Task: estimate the r²SCAN+rVV10 result for a single B adatom on W(100) (remark: the slab's magnetism may be an artefact).
Answer: distance to the nearest W atom (at the easiest hop's saddle) 2.08 Å, height above the clean surface's outermost atom (at the easiest hop's saddle) 0.38 Å, Bader charge (at the easiest hop's saddle) -0.82 e and magnitude of its Hirshfeld spin moment (at the easiest hop's saddle) 0.00 μB